- Cd₂SSe₃Sn (#8), Cm chemical order, 67% hetero-pairs: PET-OMAD-S (machine-learned potential) ΔE relative to the P1 configuration 9.261 meV per atom